When a neutral vacancy on the uranium sublattice in L12 UPb3 (32-atom cell) is calculated with r²SCAN (remark: not the ground state), the density of states within about 0.4 eV of the Fermi level is 0.748 states/eV per atom, the spin polarisation near the Fermi level is 31.38 %, the net spin moment of the cell is 21.02 μB and the largest spin moment on one atom is 2.820 μB.